Simulation summary

Within HSE06 on r2SCAN geometries, an O atom (neighbours Ga at 1.84 Å (which has 3 O), Zn at 1.88 Å (3 O), Zn at 1.97 Å (4 O); 2.92 Å from the defect) at an O vacancy holding one H (charge 0; as H on metal; the missing O was bonded to 3 Ga; nearest metals Ga at 2.2 Å, Ga at 2.3 Å, Ga at 2.4 Å, Ga at 2.7 Å and Zn at 3.0 Å) in amorphous Ga-Zn-O with Ga:Zn = 2:1 (remark: a learned potential made the glass; this form is never the stable one in HSE06) is found to have a s contribution to the local spin moment in the PAW sphere of 0.007 electrons and a p component of the local spin magnetization in the PAW sphere of 0.078 electrons.

Within DFT-r2SCAN, an O atom (neighbours Ga at 1.86 Å (which has 4 O), Ga at 1.87 Å (3 O), Zn at 2.00 Å (4 O); 3.33 Å from the defect) at an O vacancy holding one H (charge 0; as H on metal; the missing O was bonded to 1 Ga and 2 Zn; nearest metals Zn at 1.7 Å, Ga at 1.8 Å, Zn at 2.1 Å, Zn at 3.1 Å and Zn at 3.2 Å) in amorphous multicomponent oxide with In, Ga and Zn cations in a mole ratio of 1:1:4 (remark: a learned potential made the glass; it may ionize in a larger cell; this form is never the stable one in HSE06) is found to have a s contribution to the local spin moment in the PAW sphere of 0.007 electrons and a p component of the local spin magnetization in the PAW sphere of 0.059 electrons.

Within LAK on r2SCAN geometries, an In atom (neighbours O at 2.05, 2.13, 2.18, 2.25, 2.25 and 2.31 Å; nearest metal In at 2.94 Å; 6.07 Å from the defect) at an O vacancy holding one H (charge 0; as H on metal; the missing O was bonded to 2 In and 2 Ga; nearest metals In at 1.8 Å, Ga at 2.1 Å, In at 2.5 Å, Ga at 2.9 Å and In at 3.0 Å) in amorphous In-Ga-O with In:Ga = 2:1 (remark: a learned potential made the glass; it may ionize in a larger cell; this form is never the stable one in HSE06) is found to have a s contribution to the local spin moment in the PAW sphere of 0.003 electrons, a p component of the local spin magnetization in the PAW sphere of 0.001 electrons and a n_d↑ − n_d↓ in the atom's PAW sphere of 0.000 electrons.

Within LAK on r2SCAN geometries, an O atom (neighbours Zn at 2.02 Å (which has 4 O), In at 2.15 Å (4 O), In at 2.27 Å (6 O), In at 2.32 Å (3 O); 4.35 Å from the defect) at an O vacancy holding one H (charge 0; as H on metal; the missing O was bonded to 3 In and 1 Zn; nearest metals Zn at 1.8 Å, In at 2.2 Å, In at 2.4 Å, In at 2.4 Å and Ga at 3.7 Å) in a-InGaZnO4 (remark: a learned potential made the glass; it may ionize in a larger cell; this form is never the stable one in HSE06) is found to have a s contribution to the local spin moment in the PAW sphere of 0.008 electrons and a p component of the local spin magnetization in the PAW sphere of 0.047 electrons.

An In atom (neighbours O at 2.09, 2.11, 2.16, 2.20 and 2.21 Å; nearest metal In at 3.03 Å; 6.34 Å from the defect) at an O vacancy with one H 3.1 Å away (charge 0; as H on metal; the missing O was bonded to 2 Ga and 1 Zn; the metals nearest to the vacant site are In at 1.9 Å, Zn at 2.2 Å, Ga at 2.7 Å, In at 3.0 Å and Ga at 3.1 Å) in amorphous multicomponent oxide with In, Ga and Zn cations in a mole ratio of 1:1:2 was studied in DFT-r2SCAN (remark: a learned potential made the glass; it may ionize in a larger cell; this form is never the stable one in HSE06), where its s contribution to the local spin moment in the PAW sphere equals 0.002 electrons, its p component of the local spin magnetization in the PAW sphere equals 0.000 electrons and its n_d↑ − n_d↓ in the atom's PAW sphere equals 0.000 electrons.

An In atom (neighbours O at 2.04, 2.05, 2.24, 2.28 and 2.56 Å; H at 1.97 Å; nearest metal Zn at 3.03 Å; 1.97 Å from the defect) at an O vacancy holding one H (charge 0; as H on metal; the missing O was bonded to 1 In, 2 Ga and 1 Zn; nearest metals Ga at 1.8 Å, In at 1.9 Å, Zn at 2.6 Å, Ga at 2.6 Å and In at 3.6 Å) in amorphous multicomponent oxide with In, Ga and Zn cations in a mole ratio of 1:2:1 was studied in DFT-r2SCAN (remark: a learned potential made the glass; this form is never the stable one in HSE06), where its s contribution to the local spin moment in the PAW sphere equals 0.003 electrons, its p component of the local spin magnetization in the PAW sphere equals 0.009 electrons and its n_d↑ − n_d↓ in the atom's PAW sphere equals 0.004 electrons.

Within DFT-r2SCAN, an In atom (neighbours O at 2.10, 2.16, 2.19, 2.20 and 2.23 Å; nearest metal Zn at 2.95 Å; 2.63 Å from the defect) at an O vacancy with one H 3.9 Å away (charge 0; as H on metal; the missing O was bonded to 1 In and 3 Zn; the metals nearest to the vacant site are In at 1.9 Å, Zn at 1.9 Å, In at 2.4 Å, In at 2.6 Å and Zn at 3.2 Å) in amorphous In-Zn-O with In:Zn = 1:2 (remark: a learned potential made the glass; it may ionize in a larger cell; this form is never the stable one in HSE06) is found to have a s contribution to the local spin moment in the PAW sphere of 0.002 electrons, a p component of the local spin magnetization in the PAW sphere of 0.001 electrons and a n_d↑ − n_d↓ in the atom's PAW sphere of 0.001 electrons.

Within HSE06 on r2SCAN geometries, an H atom (neighbours Zn at 1.61 Å (which has 3 O), Zn at 1.66 Å (2 O); nearest O at 2.77 and 2.81 Å) at an O vacancy holding one H (charge 0; as H on metal; the missing O was bonded to 1 In and 2 Zn; nearest metals Zn at 1.8 Å, Zn at 1.9 Å, In at 2.7 Å, Zn at 3.2 Å and Zn at 3.7 Å) in amorphous In-Zn-O with In:Zn = 1:1 (remark: a learned potential made the glass; this form is never the stable one in HSE06) is found to have a s contribution to the local spin moment in the PAW sphere of 0.007 electrons.

Within HSE06 on r2SCAN geometries, an In atom (neighbours O at 2.08, 2.11, 2.12, 2.16 and 2.16 Å; nearest metal Ga at 3.10 Å; 5.75 Å from the defect) at an O vacancy holding one H (charge 0; as H on metal; the missing O was bonded to 1 In, 1 Ga and 1 Zn; nearest metals In at 1.9 Å, Ga at 1.9 Å, Zn at 2.3 Å, Ga at 3.5 Å and Ga at 3.7 Å) in amorphous In-Ga-Zn oxide (In:Ga:Zn = 1:4:1) (remark: a learned potential made the glass; it may ionize in a larger cell; this form is never the stable one in HSE06) is found to have a s contribution to the local spin moment in the PAW sphere of 0.010 electrons, a p component of the local spin magnetization in the PAW sphere of 0.003 electrons and a n_d↑ − n_d↓ in the atom's PAW sphere of 0.000 electrons.

An H atom (neighbours Ga at 1.67 Å (which has 3 O), Zn at 1.75 Å (3 O); nearest O at 2.79 and 2.94 Å) at an O vacancy holding one H (charge 0; as H on metal; the missing O was bonded to 2 Ga and 1 Zn; nearest metals Ga at 2.0 Å, Zn at 2.0 Å, Ga at 2.1 Å, Ga at 3.4 Å and Zn at 3.9 Å) in amorphous In-Ga-Zn oxide (In:Ga:Zn = 1:3:2) was studied in HSE06 on r2SCAN geometries (remark: a learned potential made the glass; this form is never the stable one in HSE06), where its s contribution to the local spin moment in the PAW sphere equals 0.011 electrons.

An In atom (neighbours O at 2.09, 2.12, 2.12, 2.18 and 2.47 Å; nearest metal Ga at 3.00 Å; 5.31 Å from the defect) at an O vacancy holding one H (charge 0; as H on metal; the missing O was bonded to 1 In and 2 Ga; nearest metals Ga at 1.7 Å, In at 2.2 Å, Ga at 2.4 Å, Ga at 3.4 Å and Ga at 3.8 Å) in amorphous multicomponent oxide with In, Ga and Zn cations in a mole ratio of 2:3:1 was studied in LAK on r2SCAN geometries (remark: a learned potential made the glass; this form is never the stable one in HSE06), where its s contribution to the local spin moment in the PAW sphere equals 0.026 electrons, its p component of the local spin magnetization in the PAW sphere equals 0.027 electrons and its n_d↑ − n_d↓ in the atom's PAW sphere equals 0.014 electrons.

Within HSE06 on r2SCAN geometries, an In atom (neighbours O at 2.12, 2.14, 2.18, 2.21, 2.22 and 2.29 Å; nearest metal In at 3.00 Å; 4.63 Å from the defect) at an O vacancy with one H 3.3 Å away (charge 0; as H on metal; the missing O was bonded to 3 In; the metals nearest to the vacant site are In at 1.6 Å, In at 2.1 Å, In at 2.4 Å, In at 3.1 Å and In at 3.8 Å) in a-In2O3 (remark: a learned potential made the glass; this form is never the stable one in HSE06) is found to have a s contribution to the local spin moment in the PAW sphere of 0.003 electrons, a p component of the local spin magnetization in the PAW sphere of 0.003 electrons and a n_d↑ − n_d↓ in the atom's PAW sphere of 0.002 electrons.

A Ga atom (neighbours O at 1.88, 1.90 and 1.90 Å; H at 2.13 Å; nearest metal Zn at 2.72 Å; 1.7 Å from the defect) with the most spin in its sphere at an O vacancy with one H 2.3 Å away (charge 0; as H on metal; the missing O was bonded to 1 Ga and 2 Zn; the metals nearest to the vacant site are Ga at 1.7 Å, Zn at 1.8 Å, Zn at 2.2 Å, Zn at 2.6 Å and Ga at 3.2 Å) in amorphous multicomponent oxide with In, Ga and Zn cations in a mole ratio of 1:3:6 was studied in DFT-r2SCAN (remark: a learned potential made the glass; this form is never the stable one in HSE06), where its s contribution to the local spin moment in the PAW sphere equals 0.117 electrons, its p component of the local spin magnetization in the PAW sphere equals 0.104 electrons and its n_d↑ − n_d↓ in the atom's PAW sphere equals 0.003 electrons.

Within HSE06 on r2SCAN geometries, an In atom (neighbours O at 2.04, 2.09, 2.10, 2.15 and 2.15 Å; nearest metal In at 3.08 Å; 2.69 Å from the defect) at an O vacancy with one H 2.3 Å away (charge 0; as H on metal; the missing O was bonded to 3 In and 1 Zn; the metals nearest to the vacant site are In at 1.9 Å, In at 2.0 Å, In at 2.7 Å, Zn at 2.7 Å and In at 3.4 Å) in amorphous multicomponent oxide with In, Ga and Zn cations in a mole ratio of 5:1:3 (remark: a learned potential made the glass; the structure isn't a minimum in HSE06; this form is never the stable one in HSE06) is found to have a s contribution to the local spin moment in the PAW sphere of -0.001 electrons, a p component of the local spin magnetization in the PAW sphere of -0.001 electrons and a n_d↑ − n_d↓ in the atom's PAW sphere of 0.001 electrons.

Within LAK on r2SCAN geometries, a Zn atom (neighbours O at 1.92, 1.94, 1.98 and 2.21 Å; nearest metal Zn at 2.82 Å; 5.4 Å from the defect) at an O vacancy holding one H (charge 0; as H on metal; the missing O was bonded to 4 Zn; nearest metals Zn at 1.9 Å, Zn at 2.0 Å, Zn at 2.1 Å, Zn at 2.4 Å and Zn at 3.6 Å) in amorphous Ga-Zn oxide (Ga:Zn = 1:5) (remark: a learned potential made the glass; this form is never the stable one in HSE06) is found to have a s contribution to the local spin moment in the PAW sphere of 0.003 electrons, a p component of the local spin magnetization in the PAW sphere of 0.002 electrons and a n_d↑ − n_d↓ in the atom's PAW sphere of 0.001 electrons.